Simulation summary

CuCo (Pm3̄m, #221) by PET-OMat-S (machine-learned potential) => elastic constant C11 148.0 GPa, elastic constant C12 173.9 GPa, elastic constant C44 138.0 GPa
Cs₄OI₂ (I4/mmm, #139) by PET-OMAD-S (machine-learned potential) => elastic constant C11 22.54 GPa, elastic constant C12 4.74 GPa, elastic constant C13 5.37 GPa, elastic constant C33 20.61 GPa, elastic constant C44 -1.48 GPa
InIrTiBa (F4̄3m, #216) by PBEsol (remark: doubtful: the cell is unstable against strain in DFT) => elastic constant C11 118.5 GPa, elastic constant C12 86.02 GPa, elastic constant C44 -106.8 GPa
Zn₄PdY (R3m, #160) by PBEsol (remark: doubtful: the cell is unstable against strain in DFT) => elastic constant C11 128.8 GPa, elastic constant C12 93.05 GPa, elastic constant C13 80.53 GPa, elastic constant C33 158.2 GPa, elastic constant C44 6.22 GPa
Au3BiS4 (I-42m) by PET-OMAD-S (machine-learned potential) => elastic constant C11 70.64 GPa, elastic constant C12 86.56 GPa, elastic constant C13 74.80 GPa, elastic constant C33 77.38 GPa, elastic constant C44 4.27 GPa
RbICl₂ (P6₃/mmc, #194) by MACE-MPA-0 (machine-learned potential) => elastic constant C11 13.09 GPa, elastic constant C12 7.43 GPa, elastic constant C13 8.03 GPa, elastic constant C33 13.96 GPa, elastic constant C44 -1.15 GPa
In₃B₂P₄Sb (R3m, #160) by PET-OMat-S (machine-learned potential) => elastic constant C11 69.08 GPa, elastic constant C12 31.78 GPa, elastic constant C13 43.56 GPa, elastic constant C33 125.6 GPa, elastic constant C44 -3.33 GPa
CsKSe6At2 (R3) by PBEsol => elastic constant C11 11.21 GPa, elastic constant C12 10.89 GPa, elastic constant C13 4.16 GPa, elastic constant C33 6.47 GPa, elastic constant C44 1.78 GPa
Mo₂ZrC (P6₃/mmc, #194) by PET-OMat-S (machine-learned potential) (remark: doubtful: the cell is unstable against strain in DFT) => elastic constant C11 201.3 GPa, elastic constant C12 226.9 GPa, elastic constant C13 113.8 GPa, elastic constant C33 283.8 GPa, elastic constant C44 17.00 GPa
LuSbO₄ (I4₁/a, #88) by PET-OMat-S+D3(BJ) (machine-learned potential) (remark: doubtful: the cell is unstable against strain in DFT) => elastic constant C11 283.1 GPa, elastic constant C12 138.3 GPa, elastic constant C13 72.65 GPa, elastic constant C33 230.3 GPa, elastic constant C44 26.08 GPa
Ni₂As (P4/nmm, #129) by PBEsol (remark: doubtful: the cell is unstable against strain in DFT) => elastic constant C11 220.9 GPa, elastic constant C12 151.7 GPa, elastic constant C13 148.1 GPa, elastic constant C33 309.5 GPa, elastic constant C44 -103.3 GPa
Ca2ScRuO6 (Fm-3m) by HSEsol (remark: not the ground state) => elastic constant C11 379.9 GPa, elastic constant C12 88.02 GPa, elastic constant C44 -8.95 GPa, largest spin moment on one atom 1.794 μB
AuNaS₂ (P4/mbm, #127) by PET-MAD-S 1.6+D3(BJ) (machine-learned potential) => elastic constant C11 37.71 GPa, elastic constant C12 34.95 GPa, elastic constant C13 14.14 GPa, elastic constant C33 137.8 GPa, elastic constant C44 -0.64 GPa
AuB₄ (R3̄m, #166) by PBEsol (remark: doubtful: the cell is unstable against strain in DFT) => elastic constant C11 331.0 GPa, elastic constant C12 165.5 GPa, elastic constant C13 185.0 GPa, elastic constant C33 298.0 GPa, elastic constant C44 -129.6 GPa
PbCdRhIr (F4̄3m, #216) by PET-OMat-S (machine-learned potential) => elastic constant C11 119.6 GPa, elastic constant C12 137.9 GPa, elastic constant C44 52.39 GPa
SnCd₃Se₄ (I4̄2m, #121) by LDA (remark: doubtful: the cell is unstable against strain in DFT) => elastic constant C11 63.33 GPa, elastic constant C12 53.24 GPa, elastic constant C13 52.67 GPa, elastic constant C33 62.22 GPa, elastic constant C44 -14.25 GPa
ordered Sn₀.₅Ge₀.₅P₀.₅As₀.₅ (R3m, #160) by PET-OMat-S (machine-learned potential) => elastic constant C11 76.42 GPa, elastic constant C12 71.67 GPa, elastic constant C13 9.10 GPa, elastic constant C33 35.09 GPa, elastic constant C44 25.05 GPa
AlAgNiZr (P6̄m2, #187) by EAM (force field) => elastic constant C11 98.16 GPa, elastic constant C12 105.4 GPa, elastic constant C13 74.78 GPa, elastic constant C33 166.8 GPa, elastic constant C44 25.60 GPa
TaGe (P-6m2) by PBEsol (remark: doubtful: the cell is unstable against strain in DFT) => elastic constant C11 163.0 GPa, elastic constant C12 206.5 GPa, elastic constant C13 156.8 GPa, elastic constant C33 326.4 GPa, elastic constant C44 126.8 GPa
KMg4SbBi2 (P4/mmm) by SevenNet-l3i5 (machine-learned potential) => elastic constant C11 29.24 GPa, elastic constant C12 12.34 GPa, elastic constant C13 15.86 GPa, elastic constant C33 33.70 GPa, elastic constant C44 -1.07 GPa
InPtPdTi (F4̄3m, #216) by PET-OMat-S (machine-learned potential) => elastic constant C11 145.6 GPa, elastic constant C12 157.9 GPa, elastic constant C44 54.07 GPa
NbVC (R3m, #160) by PET-OMAD-S (machine-learned potential) (remark: doubtful: the cell is unstable against strain in DFT) => elastic constant C11 324.8 GPa, elastic constant C12 140.0 GPa, elastic constant C13 138.0 GPa, elastic constant C33 268.6 GPa, elastic constant C44 -10.69 GPa
ZnPt₄La (F4̄3m, #216) by PET-OMAD-S (machine-learned potential) => elastic constant C11 212.4 GPa, elastic constant C12 130.4 GPa, elastic constant C44 -144.6 GPa
Zr₂C (R3̄m, #166) by PET-OMAD-S (machine-learned potential) => elastic constant C11 217.8 GPa, elastic constant C12 55.95 GPa, elastic constant C13 58.13 GPa, elastic constant C33 171.9 GPa, elastic constant C44 0.63 GPa